Calculated properties

- monoclinic SbAsO₅ (space group C2/c): LDA theoretical band gap 1.78 eV
- tetragonal Zn₂SiGeP₄ (space group I4̄): r2SCAN hole mass (harmonic mean over directions) 0.271 m_e